DFT results

Crystal  System  Functional  Average nearest-neighbor distance ⟨dNN⟩ [Å]  Distance between the top and bottom atomic planes of the slab [Å]  Minimum distance between any two atoms [Å]
ferrite (iron)  (001) face, 15.6 Å film  GGA-PBE  2.447  14.21  2.438